- Ba2IrSi3 in P6/mmm: DFT-r2SCAN surface energy γ of the lowest-energy face in its most stable termination 0.53 J/m2
- Ta4SiB5 in Cmcm, element: Si: DFT-r2SCAN surface energy γ of the lowest-energy face in its most stable termination 1.53 J/m2, work function Φ for the most stable facet and termination 4.54 eV, top-view Si coverage of the most stable facet 39 %